Simulation summary

Crystal; Space group; Theory; Result
HfBaP2; C2/m, no. 12; optB88-vdW; near-Fermi-level density of states (DOS, window half-width ≈ 0.4 eV) 0.206 states/eV per atom
Fe6BSiGe; P-6, no. 174; DFT (LDA); "near-Fermi-level density of states (DOS, window half-width ≈ 0.4 eV) 0.829 states/eV per atom; spin polarisation in the vicinity of the Fermi level -41.87 %; max. atomic spin moment m_s 2.126 Bohr magnetons"
PtCaGeSi2; Fmm2, no. 42; r2SCAN-L; near-Fermi-level density of states (DOS, window half-width ≈ 0.4 eV) 0.301 states/eV per atom
TaTiO4; I4_1md, no. 109; WC; "near-Fermi-level density of states (DOS, window half-width ≈ 0.4 eV) 0.454 states/eV per atom; spin polarisation in the vicinity of the Fermi level 63.52 %; max. atomic spin moment m_s 0.643 Bohr magnetons"